Relaxed structures from a DFT study of interstitial H near the interface of HfO2/SiO2 on Si(001)

They can include metastable forms and reference structures, such as a clean host or a free molecule. Learned potentials proposed many of the starting structures, and made any amorphous part.

A periodic cell (H5Hf33O130Si122, charge +1), relaxed in r2SCAN:
290
Lattice="10.8885 0 0 0 10.8885 0 1.0762 -0.3654 37.9438" pbc="T T T"
O 2.816 2.772 0.155
O 8.315 8.148 0.194
Si 9.492 9.267 0.226
Si 8.868 3.621 0.341
Si 4.039 3.858 0.252
Si 2.019 7.05 0.34
Si 1.534 1.804 0.375
Si 4.082 9.432 0.389
Si 7.466 1.679 0.539
Si 7.215 6.997 0.471
Si 0.26 8.148 1.517
Si 2.794 0.099 1.621
Si 5.669 2.757 1.614
Si 3.049 5.474 1.697
Si 5.623 8.226 1.727
Si 8.505 10.868 1.705
Si 8.351 5.433 1.82
Si 0.085 2.807 1.902
Si 4.267 1.397 2.966
Si 9.827 6.817 3.006
Si 1.519 9.547 2.979
Si 7.04 9.568 3.039
Si 6.937 4.101 3.104
Si 1.573 4.188 3.059
Si 4.341 6.827 3.107
Si 9.745 1.323 3.171
Si 5.633 0.039 4.374
Si 2.936 2.744 4.386
Si 8.333 2.73 4.443
Si 2.912 8.211 4.38
Si 8.406 8.172 4.375
Si 0.257 -0.027 4.477
Si 0.234 5.508 4.46
Si 5.654 5.481 4.499
Si 1.602 1.387 5.782
Si 6.974 1.377 5.779
Si 4.261 4.107 5.788
Si 9.736 4.104 5.769
Si 7.059 6.835 5.794
Si 1.583 6.869 5.789
Si 9.732 9.523 5.784
Si 4.288 9.559 5.753
Si 8.358 0.014 7.115
Si 0.213 2.742 7.135
Si 5.634 2.746 7.138
Si 2.923 5.492 7.139
Si 5.663 8.2 7.131
Si 2.953 0.029 7.16
Si 8.394 5.46 7.166
Si 0.208 8.182 7.161
Si 4.311 1.396 8.521
Si 9.717 1.374 8.477
Si 1.567 4.13 8.487
Si 6.999 4.094 8.499
Si 4.301 6.826 8.497
Si 9.744 6.826 8.532
Si 1.571 9.544 8.501
Si 7.026 9.557 8.499
Si 11.057 -0.007 9.836
Si 2.953 2.799 9.841
Si 5.692 0.037 9.868
Si 8.346 2.718 9.858
Si 5.653 5.459 9.87
Si 11.099 5.458 9.883
Si 2.952 8.193 9.863
Si 8.367 8.19 9.882
Si 1.564 1.393 11.078
Si 9.684 4.098 11.196
Si 1.585 6.832 11.22
Si 6.992 6.829 11.231
Si 4.354 9.549 11.201
Si 7.025 1.368 11.29
Si 4.318 4.117 11.277
Si 9.705 9.548 11.271
Si 2.967 0.099 12.411
Si 11.059 2.668 12.438
Si 2.963 5.526 12.611
Si 8.341 5.47 12.587
Si 5.68 8.195 12.639
Si 11.109 8.183 12.586
Si 8.327 -0.03 12.704
Si 5.677 2.739 12.666
Si 1.528 4.052 13.715
Si 1.67 9.616 13.75
Si 4.28 1.321 13.942
Si 9.786 1.333 13.93
Si 9.735 6.825 13.941
Si 7.012 4.128 14.038
Si 4.251 6.931 14.051
Si 7 9.493 14.166
Si 2.621 2.529 15.075
Si 10.941 5.192 15.087
Si 0.556 0.189 15.174
Si 8.728 2.971 15.2
Si 3.275 8.782 15.234
Si 5.843 5.774 15.321
Si 5.093 10.411 15.256
Si 8.241 7.855 15.472
O 1.565 1.398 15.607
O 9.846 4.089 15.676
O 7.057 6.773 15.76
H 0.849 5.819 16.163
O 3.047 3.351 16.404
O 8.179 2.184 16.518
O 11.194 10.247 16.564
H 5.372 -0.041 16.654
O 5.091 5.43 16.721
O 2.48 8.651 16.689
O 8.908 8.111 16.951
Si 1.277 9.364 17.547
O 6.469 3.57 17.849
Si 7.846 2.729 18.012
Si 2.581 3.394 17.959
O 10.021 5.92 17.971
O 1.057 3.988 18.069
Si 5.305 4.66 18.122
Si 9.779 7.508 18.199
O 11.218 8.248 18.228
O 2.674 1.903 18.55
O 9.213 3.483 18.495
O 3.819 4.22 18.635
Si 10.49 4.507 18.645
O 1.963 10.27 18.692
O 7.413 1.529 18.974
O 5.947 5.579 19.285
Si 2.067 0.774 19.521
O 8.991 7.742 19.622
O 0.567 1.297 19.88
O 6.661 10.082 19.971
Si 7.525 0.556 20.249
O 10.717 4.767 20.21
O 9.126 0.278 20.403
Si 6.383 5.198 20.804
O 2.937 0.597 20.864
Si 10.383 1.048 21.039
O 7.827 4.539 21.068
Si 9.19 8.002 21.218
Hf 5.992 8.814 21.308
O 5.279 4.164 21.427
O 6.38 6.673 21.499
O 7.083 1.212 21.647
O 10.365 8.965 21.561
O 3.248 5.766 21.65
Hf 9.711 4.477 21.823
O 10.023 2.431 21.883
O 4.141 8.241 21.868
O 7.853 8.586 22.046
O 9.316 6.593 22.072
O 1.543 7.705 22.136
O 2.846 3.151 22.157
Si 3.883 4.374 22.182
O 11.029 0.29 22.32
Si 3.007 7.193 22.356
O 5.38 10.292 22.568
Hf 3.147 1.044 22.781
O 11.288 4.824 23.133
Hf 0.686 9.243 23.107
Hf 7.575 6.649 23.325
O 2.576 9.966 23.274
Hf 6.573 0.856 23.533
O 4.899 1.97 23.577
O 1.583 1.82 23.72
O 3.833 4.61 23.839
O 6.464 5.019 23.807
Hf 10.428 1.548 23.942
O 8.854 4.874 23.936
O 8.402 1.993 23.997
O 3.338 7.216 24.033
O 5.872 7.627 24.026
Hf 4.429 9.203 24.115
Hf 1.84 3.835 24.16
O 11.456 7.837 24.644
Hf 10.425 6.041 24.719
O 10.628 10.61 24.719
O 8.725 7.462 24.776
O 6.213 10.152 24.883
O 3.71 0.344 25.044
Hf 7.498 3.616 24.998
Hf 5.032 5.933 24.97
O 10.992 3.081 25.244
O 6.575 1.677 25.54
O 1.373 5.487 25.454
Hf 4.536 2.209 25.711
O 2.709 3.018 25.887
O 5.582 4.02 25.918
Hf 2.148 7.324 25.994
O 3.708 8.779 26.017
O 6.693 6.278 26.309
O 3.752 6.03 26.495
O 8.597 9.775 26.51
O 9.783 5.999 26.594
Hf 6.814 -0.242 26.745
O 1.448 0.782 26.837
Hf 8.291 7.591 26.769
Hf 10.515 10.428 26.771
O 7.988 3.76 26.893
O 1.271 9.125 26.854
Hf 3.013 10.481 26.887
O 9.917 1.459 27.02
Hf 0.929 2.721 27.137
O 4.681 0.896 27.342
O 6.491 8.816 27.543
Hf 6.5 4.919 27.873
O 9.965 7.946 28.01
O 1.93 6.903 28.056
O 7.259 1.134 28.182
O 10.382 3.916 28.19
O 2.231 3.792 28.308
Hf 8.867 2.5 28.361
O 4.894 3.666 28.436
Hf 3.366 5.474 28.474
O 8.015 6.17 28.532
Hf 9.947 5.858 28.731
O 5.212 6.388 28.832
O 2.763 9.718 28.848
O 10.611 10.337 28.859
Hf 0.826 8.516 28.957
Hf 5.587 1.882 29.183
O 0.916 1.868 29.339
O 7.286 3.471 29.391
Hf 5.758 8.324 29.368
O 5.398 10.478 29.641
O 3.721 1.506 29.892
O 11.059 6.942 30.105
Hf 2.348 2.969 30.184
O 9.266 1.884 30.262
O 2.899 5.115 30.369
O 7.371 8.181 30.351
Hf 3.596 10.359 30.498
Hf 10.889 0.492 30.566
O 9.524 4.67 30.724
O 4.397 8.466 30.876
O 0.919 9.365 30.869
O 5.842 2.504 31.224
Hf 7.917 3.243 31.374
O 1.935 0.86 31.596
O 1.044 3.693 31.638
Si 10.565 4.509 31.936
Si 7.7 8.403 31.914
O 3.489 3.381 32.063
O 7.075 4.927 32.078
Hf 11.154 7.868 32.108
O 2.385 7.213 32.247
O 9.163 7.855 32.197
O 9.87 0.088 32.261
O 7.443 9.957 32.263
Hf 2.5 5.186 32.435
Si 4.821 2.6 32.493
O 7.798 1.71 32.623
O 11.222 5.815 32.613
O 6.497 7.593 32.749
O 3.209 9.838 32.684
Si 8.391 0.241 32.886
O 4.252 1.123 32.889
O 4.72 5.945 32.933
Hf 4.052 7.953 32.929
Si 2.741 0.473 32.975
O 9.744 3.594 33.042
Si 6.368 5.941 33.081
O 5.433 3.319 33.829
O 11.204 8.708 33.915
O 1.923 0.768 34.305
O 2.436 5.197 34.409
O 8.23 0.03 34.511
O 7.17 5.843 34.509
Si 9.97 3.426 34.69
O 3.416 7.625 34.805
O 11.508 2.896 35.022
O 8.815 2.453 35.238
O 9.266 7.454 35.246
O 3.482 2.535 35.33
Si 5.109 2.794 35.345
O 9.61 4.888 35.276
Si 10.764 8.127 35.339
Si 1.944 1.968 35.398
Si 2.448 6.456 35.414
Si 7.8 1.209 35.52
O 6.194 1.571 35.508
Si 8.478 6.054 35.454
O 11.83 6.978 35.741
O 5.433 3.797 36.601
O 10.818 9.223 36.583
O 1.82 1.306 36.885
O 2.889 5.891 36.887
O 8.114 0.71 37.026
O 7.865 6.009 36.973
H 5.799 9.648 37.126
H 10.978 3.399 37.239
H 8.729 3.771 37.54
O 4.094 7.914 37.878

A periodic cell (H5Hf33O130Si122, charge -1), relaxed in r2SCAN:
290
Lattice="10.8885 0 0 0 10.8885 0 1.0762 -0.3654 37.9438" pbc="T T T"
O 2.838 2.736 0.089
O 8.319 8.124 0.166
Si 8.75 3.685 0.331
Si 4.034 3.836 0.275
Si 9.477 9.26 0.257
Si 1.531 1.806 0.432
Si 2.019 7.039 0.379
Si 4.071 9.425 0.42
Si 7.161 7.024 0.484
Si 7.475 1.705 0.576
Si 0.25 8.132 1.533
Si 2.776 0.088 1.589
Si 5.654 2.743 1.635
Si 8.511 -0.011 1.714
Si 10.901 2.931 1.74
Si 3.037 5.444 1.717
Si 5.615 8.245 1.738
Si 8.266 5.427 1.764
Si 4.259 1.365 2.97
Si 1.569 4.102 3.044
Si 9.794 6.764 2.977
Si 1.523 9.54 2.983
Si 7.059 9.563 3.05
Si 9.83 1.366 3.103
Si 6.917 4.099 3.11
Si 4.346 6.811 3.106
Si 0.239 -0.018 4.445
Si 5.642 0.023 4.368
Si 2.947 2.74 4.377
Si 8.36 2.711 4.385
Si 0.244 5.464 4.41
Si 8.421 8.143 4.359
Si 2.912 8.193 4.366
Si 5.646 5.462 4.507
Si 9.739 4.087 5.742
Si 4.294 9.539 5.745
Si 1.61 1.37 5.766
Si 6.996 1.376 5.751
Si 4.266 4.08 5.797
Si 1.571 6.841 5.76
Si 7.065 6.822 5.787
Si 9.745 9.51 5.763
Si 2.956 0.017 7.138
Si 8.367 0 7.088
Si 0.217 2.727 7.11
Si 5.656 2.734 7.127
Si 8.405 5.441 7.145
Si 2.917 5.472 7.118
Si 0.213 8.166 7.138
Si 5.67 8.184 7.119
Si 4.323 1.38 8.503
Si 9.724 1.359 8.459
Si 1.565 4.115 8.473
Si 7.016 4.079 8.49
Si 4.302 6.806 8.479
Si 9.752 6.811 8.515
Si 1.579 9.526 8.483
Si 7.034 9.548 8.483
Si 11.065 -0.022 9.815
Si 8.359 2.703 9.844
Si 2.961 2.784 9.819
Si 5.658 5.444 9.849
Si 2.959 8.178 9.845
Si 5.699 0.024 9.853
Si 11.104 5.445 9.87
Si 8.374 8.179 9.861
Si 1.57 1.38 11.062
Si 9.694 4.085 11.186
Si 1.592 6.82 11.209
Si 6.996 6.818 11.212
Si 4.36 9.537 11.188
Si 7.033 1.357 11.277
Si 4.324 4.104 11.261
Si 9.713 9.536 11.255
Si 2.973 0.086 12.397
Si 11.07 2.657 12.426
Si 5.683 2.727 12.65
Si 2.971 5.513 12.598
Si 8.347 5.462 12.566
Si 5.686 8.182 12.624
Si 11.116 8.174 12.572
Si 8.336 -0.04 12.689
Si 1.536 4.04 13.71
Si 1.674 9.608 13.745
Si 4.285 1.312 13.929
Si 9.792 1.326 13.923
Si 9.739 6.815 13.93
Si 7.019 4.121 14.022
Si 4.26 6.918 14.044
Si 7.008 9.482 14.152
Si 2.629 2.515 15.066
Si 10.943 5.181 15.071
Si 0.564 0.186 15.163
Si 8.734 2.97 15.184
Si 3.284 8.773 15.221
Si 5.099 10.399 15.239
Si 5.857 5.765 15.307
Si 8.244 7.846 15.457
O 1.574 1.39 15.621
O 9.85 4.083 15.688
O 7.065 6.763 15.777
H 0.842 5.807 16.157
O 3.059 3.332 16.409
O 8.176 2.196 16.516
H 5.371 -0.057 16.642
O 11.201 10.251 16.569
O 5.115 5.406 16.718
O 2.495 8.654 16.694
O 8.913 8.105 16.95
Si 1.287 9.365 17.536
O 6.47 3.549 17.91
Si 7.859 2.722 18.01
Si 2.589 3.388 17.954
O 10.028 5.921 17.993
O 1.065 3.982 18.081
Si 5.31 4.655 18.123
Si 9.787 7.513 18.19
O 11.227 8.25 18.231
O 9.221 3.478 18.51
O 2.678 1.906 18.574
O 3.822 4.22 18.64
Si 10.498 4.503 18.645
O 1.964 10.265 18.702
O 7.455 1.503 18.968
O 5.942 5.584 19.294
Si 2.066 0.768 19.526
O 9.005 7.753 19.625
O 0.564 1.288 19.893
O 6.664 10.081 19.988
O 10.723 4.755 20.218
Si 7.531 0.555 20.259
O 9.126 0.265 20.451
Si 6.385 5.199 20.806
O 2.929 0.595 20.878
Si 10.389 1.045 21.059
O 7.828 4.541 21.08
Si 9.197 8.003 21.22
Hf 5.996 8.811 21.318
O 5.281 4.168 21.438
O 6.382 6.673 21.508
O 7.072 1.224 21.648
O 10.367 8.965 21.586
O 3.249 5.77 21.661
Hf 9.718 4.478 21.826
O 10.031 2.43 21.901
O 4.141 8.243 21.868
O 9.321 6.592 22.073
O 7.859 8.583 22.052
O 2.848 3.155 22.169
Si 3.885 4.378 22.193
O 1.545 7.706 22.152
O 11.043 0.293 22.34
Si 3.011 7.198 22.367
O 5.387 10.291 22.578
Hf 3.147 1.046 22.791
O 11.29 4.825 23.145
Hf 0.689 9.245 23.127
Hf 7.584 6.651 23.331
O 2.582 9.965 23.287
Hf 6.575 0.863 23.537
O 4.901 1.973 23.583
O 1.588 1.824 23.735
O 3.836 4.617 23.849
O 6.469 5.024 23.813
O 8.858 4.879 23.948
Hf 10.433 1.55 23.964
O 8.406 1.994 24.004
O 3.347 7.224 24.041
O 5.879 7.634 24.03
Hf 4.435 9.21 24.129
Hf 1.843 3.839 24.176
Hf 10.427 6.044 24.735
O 11.46 7.839 24.66
O 10.63 10.611 24.734
O 8.729 7.466 24.785
O 6.219 10.161 24.891
Hf 7.5 3.62 25.009
Hf 5.04 5.938 24.98
O 3.715 0.348 25.052
O 10.997 3.085 25.258
O 6.579 1.685 25.544
O 1.379 5.492 25.464
Hf 4.54 2.21 25.725
O 2.716 3.02 25.897
O 5.585 4.024 25.919
Hf 2.155 7.328 26.011
O 3.714 8.785 26.03
O 6.698 6.284 26.315
O 3.758 6.035 26.5
O 8.597 9.781 26.522
O 9.79 6.007 26.607
Hf 6.813 -0.232 26.76
O 1.452 0.784 26.84
Hf 8.297 7.598 26.785
Hf 10.517 10.429 26.794
O 7.994 3.77 26.898
O 1.278 9.13 26.866
Hf 3.015 10.484 26.907
O 9.919 1.463 27.029
Hf 0.936 2.723 27.164
O 4.691 0.894 27.345
O 6.485 8.827 27.549
Hf 6.51 4.925 27.888
O 9.97 7.959 28.017
O 1.951 6.918 28.067
O 7.264 1.147 28.188
O 10.387 3.926 28.195
O 2.239 3.801 28.313
Hf 8.874 2.506 28.38
O 4.906 3.676 28.438
Hf 3.378 5.478 28.492
O 8.021 6.186 28.538
Hf 9.952 5.863 28.757
O 5.223 6.397 28.838
O 2.767 9.74 28.866
O 10.616 10.346 28.87
Hf 0.832 8.523 28.979
Hf 5.597 1.893 29.209
O 0.918 1.878 29.333
O 7.3 3.486 29.397
Hf 5.752 8.34 29.383
O 5.41 10.506 29.656
O 3.721 1.524 29.88
O 11.073 6.943 30.102
Hf 2.346 2.982 30.202
O 9.28 1.897 30.266
O 7.372 8.199 30.347
O 2.903 5.12 30.372
Hf 3.607 10.384 30.522
Hf 10.894 0.5 30.589
O 9.535 4.688 30.724
O 4.393 8.488 30.874
O 0.908 9.373 30.881
O 5.84 2.526 31.227
Hf 7.926 3.262 31.402
O 1.935 0.874 31.59
O 1.041 3.703 31.644
Si 7.702 8.41 31.917
Si 10.565 4.521 31.955
O 3.49 3.389 32.062
O 7.058 4.947 32.053
Hf 11.158 7.882 32.149
O 2.387 7.224 32.247
O 9.165 7.853 32.176
O 9.866 0.102 32.267
O 7.453 9.961 32.263
Si 4.822 2.611 32.508
Hf 2.507 5.196 32.464
O 7.791 1.707 32.598
O 11.229 5.829 32.617
O 6.488 7.603 32.735
O 3.194 9.849 32.681
O 4.252 1.117 32.845
Si 8.387 0.248 32.91
O 4.71 5.958 32.919
Si 2.733 0.488 32.986
O 9.73 3.614 33.044
Hf 4.044 7.965 32.958
Si 6.36 5.95 33.078
O 5.434 3.324 33.835
O 11.187 8.736 33.924
O 1.911 0.785 34.3
O 2.448 5.214 34.413
O 8.208 0.041 34.52
O 7.16 5.852 34.487
Si 9.963 3.44 34.724
O 3.408 7.63 34.804
O 11.509 2.907 35.007
O 8.804 2.444 35.187
O 9.254 7.468 35.202
O 3.474 2.546 35.285
O 9.577 4.911 35.26
Si 1.941 1.97 35.432
Si 5.101 2.803 35.372
Si 2.439 6.463 35.445
Si 10.744 8.142 35.358
O 6.184 1.572 35.493
Si 8.451 6.081 35.47
Si 7.792 1.221 35.555
O 11.812 6.976 35.695
O 5.428 3.809 36.607
O 10.814 9.218 36.596
O 1.842 1.285 36.886
O 2.868 5.9 36.9
O 7.796 6.104 36.947
O 8.114 0.732 37.044
H 10.74 3.548 37.135
H 5.8 9.614 37.146
H 8.481 3.668 37.54
O 4.104 7.884 37.883

A periodic cell (H5Hf33O130Si122, charge -1), relaxed in r2SCAN:
290
Lattice="10.8885 0 0 0 10.8885 0 1.0762 -0.3654 37.9438" pbc="T T T"
O 2.932 2.7 0.187
Si 4.099 3.841 0.288
Si 2.113 7.026 0.316
O 8.435 8.169 0.283
Si 9.596 9.306 0.306
Si 1.682 1.681 0.435
Si 4.208 9.376 0.422
Si 7.601 1.819 0.61
Si 9.29 3.576 0.648
Si 7.37 6.973 0.554
Si 0.364 8.129 1.54
Si 2.934 0.029 1.641
Si 8.577 0.034 1.746
Si 5.757 2.796 1.677
Si 3.106 5.456 1.714
Si 5.735 8.175 1.745
Si 0.201 2.735 1.877
Si 8.439 5.381 1.865
Si 4.366 1.375 2.996
Si 9.909 6.8 3.033
Si 1.63 9.51 3.017
Si 1.65 4.149 3.08
Si 4.426 6.795 3.128
Si 7.122 9.568 3.057
Si 9.869 1.295 3.232
Si 7.014 4.106 3.19
Si 5.718 0.018 4.403
Si 3.013 2.732 4.391
Si 3.004 8.174 4.407
Si 8.494 8.163 4.384
Si 8.429 2.703 4.473
Si 0.314 5.477 4.47
Si 0.342 10.818 4.509
Si 5.721 5.466 4.552
Si 1.684 1.364 5.803
Si 7.06 1.354 5.809
Si 4.329 4.076 5.821
Si 9.813 4.09 5.801
Si 1.659 6.835 5.811
Si 7.136 6.836 5.819
Si 4.367 9.537 5.784
Si 9.814 9.491 5.819
Si 8.437 -0.014 7.14
Si 3.023 0.01 7.178
Si 0.287 2.716 7.153
Si 5.708 2.721 7.159
Si 8.462 5.445 7.184
Si 2.989 5.459 7.165
Si 0.28 8.146 7.184
Si 5.738 8.184 7.16
Si 4.378 1.375 8.546
Si 9.786 1.353 8.502
Si 1.629 4.105 8.517
Si 7.065 4.077 8.52
Si 4.366 6.803 8.518
Si 1.636 9.522 8.52
Si 7.096 9.54 8.531
Si 9.809 6.801 8.56
Si 5.753 0.019 9.89
Si 11.12 -0.032 9.857
Si 8.407 2.698 9.874
Si 3.014 2.773 9.867
Si 5.711 5.435 9.89
Si 11.155 5.43 9.908
Si 3.011 8.171 9.879
Si 8.429 8.166 9.906
Si 1.616 1.372 11.107
Si 9.736 4.075 11.222
Si 1.638 6.811 11.239
Si 4.405 9.536 11.218
Si 7.08 1.353 11.312
Si 4.372 4.097 11.303
Si 7.045 6.807 11.254
Si 9.763 9.527 11.297
Si 3.017 0.076 12.438
Si 11.104 2.645 12.464
Si 8.387 5.444 12.608
Si 3.01 5.506 12.632
Si 5.723 8.18 12.648
Si 11.16 8.156 12.609
Si 8.377 -0.048 12.721
Si 5.728 2.718 12.691
Si 1.568 4.035 13.739
Si 1.711 9.596 13.779
Si 4.325 1.307 13.971
Si 9.82 1.317 13.961
Si 9.775 6.8 13.963
Si 7.053 4.112 14.069
Si 4.289 6.929 14.064
Si 7.037 9.476 14.175
Si 2.655 2.508 15.097
Si 10.975 5.167 15.112
Si 0.588 0.169 15.191
Si 8.758 2.947 15.24
Si 5.872 5.769 15.326
Si 3.313 8.774 15.27
Si 5.138 10.394 15.28
Si 8.269 7.84 15.473
O 1.605 1.371 15.626
O 9.885 4.061 15.712
O 7.091 6.756 15.79
H 0.884 5.794 16.188
O 3.051 3.326 16.439
O 8.199 2.165 16.562
O 11.223 10.239 16.59
H 5.428 -0.064 16.677
O 5.075 5.439 16.706
O 2.52 8.664 16.734
O 8.941 8.127 16.944
Si 1.303 9.367 17.584
O 6.456 3.584 17.808
Si 7.823 2.741 18.037
Si 2.571 3.389 17.988
O 10.023 5.928 17.972
O 1.044 3.983 18.091
Si 5.291 4.669 18.108
Si 9.79 7.519 18.202
O 11.238 8.242 18.248
O 9.188 3.502 18.521
O 2.661 1.913 18.611
O 3.81 4.233 18.639
Si 10.477 4.516 18.659
O 1.961 10.28 18.74
O 7.342 1.589 19.036
O 5.942 5.589 19.26
Si 2.046 0.784 19.583
O 8.973 7.765 19.602
O 11.419 1.3 19.9
O 6.586 10.124 19.995
O 10.696 4.79 20.221
Si 7.458 0.59 20.299
O 9.067 0.32 20.396
Si 6.329 5.233 20.797
O 2.893 0.618 20.935
Si 10.324 1.077 21.046
O 7.768 4.566 21.075
Si 9.134 8.035 21.202
Hf 5.91 8.859 21.338
O 5.192 4.219 21.394
O 6.322 6.721 21.46
O 10.294 9.015 21.544
O 3.142 5.806 21.591
O 7.032 1.198 21.717
O 4.044 8.27 21.697
Hf 9.664 4.514 21.825
O 9.961 2.465 21.882
O 9.259 6.623 22.046
O 7.801 8.612 22.032
Si 3.794 4.43 22.15
O 1.465 7.771 22.083
O 2.777 3.186 22.164
O 10.948 0.319 22.335
Si 2.931 7.253 22.276
O 5.288 10.313 22.624
Hf 3.114 1.103 22.862
O 11.215 4.865 23.148
Hf 11.5 9.275 23.097
Hf 7.515 6.7 23.292
O 2.507 9.996 23.318
Hf 6.468 0.867 23.616
O 4.849 2.017 23.59
O 1.496 1.861 23.724
O 6.386 5.087 23.719
O 3.734 4.709 23.791
Hf 10.344 1.579 23.949
O 8.775 4.887 23.911
O 8.315 2.01 24.003
O 3.261 7.299 23.958
O 5.792 7.693 23.956
Hf 1.791 3.863 24.164
Hf 4.337 9.26 24.164
O 11.35 7.826 24.599
O 10.536 10.635 24.714
Hf 10.309 6.024 24.765
O 8.648 7.466 24.773
Hf 7.392 3.636 24.919
Hf 4.952 5.993 24.906
O 6.111 10.146 24.979
O 3.641 0.41 25.098
O 10.906 3.128 25.236
O 1.261 5.502 25.492
O 6.469 1.707 25.576
O 5.503 4.087 25.78
O 2.649 3.043 25.855
Hf 2.026 7.367 25.932
Hf 4.512 2.237 25.998
O 3.601 8.777 26.024
O 6.607 6.256 26.251
O 3.615 6.063 26.398
O 8.491 9.751 26.534
O 9.634 5.997 26.641
O 1.366 0.811 26.837
O 7.937 3.738 26.816
Hf 8.169 7.6 26.772
O 1.128 9.136 26.837
Hf 10.384 10.459 26.764
Hf 2.893 10.457 26.911
Hf 6.632 10.525 26.893
O 9.852 1.504 26.993
Hf 0.832 2.73 27.114
O 4.68 0.605 27.407
Hf 6.364 4.757 27.723
O 6.451 8.661 27.667
O 4.947 3.183 27.952
O 1.768 6.947 28.003
O 9.81 7.923 28.068
O 7.266 1.094 28.154
O 10.288 3.964 28.23
O 2.215 3.703 28.259
Hf 3.095 5.495 28.347
Hf 8.791 2.503 28.357
O 7.757 6.231 28.579
O 5.02 6.02 28.659
Hf 9.748 5.884 28.801
O 10.507 10.36 28.833
O 2.656 9.751 28.861
Hf 11.561 8.531 28.973
Hf 5.612 1.761 29.279
O 11.679 1.885 29.342
O 7.188 3.481 29.365
Hf 5.973 7.702 29.49
O 5.531 -0.188 29.848
O 3.652 1.529 29.855
O 10.939 6.929 30.112
Hf 2.252 2.941 30.192
O 9.155 1.899 30.268
O 2.763 5.085 30.258
O 7.5 8.486 30.417
Hf 3.727 10.333 30.41
Hf 10.81 0.485 30.577
O 4.467 8.386 30.641
O 9.415 4.68 30.816
O 11.597 9.373 30.871
O 5.78 2.595 31.243
Hf 7.849 3.227 31.392
O 1.829 0.891 31.613
O 0.966 3.741 31.616
Si 6.046 6.094 31.697
O 3.406 3.409 32.039
Si 10.504 4.534 32.001
Si 7.638 8.484 32.022
O 7.03 4.896 32.2
O 2.29 7.319 32.226
Hf 11.058 7.913 32.183
O 9.778 0.104 32.256
Hf 2.446 5.272 32.335
O 4.498 5.964 32.373
O 9.077 7.882 32.376
Si 4.743 2.662 32.513
O 3.274 9.852 32.502
O 11.159 5.863 32.63
O 6.357 7.574 32.649
O 7.348 9.974 32.572
O 7.748 1.744 32.684
O 4.214 1.159 32.843
Hf 4.073 7.952 32.829
Si 2.734 0.459 32.907
Si 8.358 0.287 32.993
O 9.789 3.614 33.166
H 7.571 5.394 33.715
O 5.365 3.348 33.846
O 11.26 8.817 33.949
O 2.032 0.635 34.33
O 2.499 5.231 34.328
O 8.396 0.179 34.625
O 7.594 5.692 34.641
O 3.653 7.555 34.715
Si 10.133 3.429 34.795
O 11.606 2.739 35.087
O 3.541 2.459 35.386
O 8.87 2.622 35.385
Si 5.147 2.819 35.372
O 10.057 4.909 35.426
Si 2.628 6.452 35.369
O 9.519 7.456 35.391
Si 10.953 8.223 35.406
O 6.285 1.644 35.527
Si 2.044 1.817 35.453
Si 7.895 1.34 35.617
Si 8.839 6.003 35.581
O 1.216 7.147 35.746
O 5.453 3.815 36.638
O 10.96 9.289 36.671
O 3.042 5.867 36.844
O 1.957 1.15 36.938
O 8.199 0.834 37.117
O 8.15 5.921 37.06
H 5.936 9.608 37.172
H 10.881 3.625 37.274
O 4.194 7.89 37.874
